DFT results

According to ωB97X-D3(BJ), gaseous AsMe2(NiPr2)⁺ (doublet, cation of: (diisopropylamino)dimethylarsine) (remark: the ion is at best metastable) has a As-C distance (center to ligand) of 1.936 Å, a As-N distance of 1.824 Å, a C-As-C angle of 101 degrees, a smallest C-As-N angle of 103 degrees and a largest C-As-N angle of 107 degrees.